| Crystal | Symmetry | Functional | Remark | Formation energy referenced to the I4mm phases of ScAuAg and ScPdAg [meV/atom] |
|---|---|---|---|---|
| Sc2PdAuAg2 | No. 38 | LAK | doubtful: it includes the strain energy of another functional's geometry | -3.681 |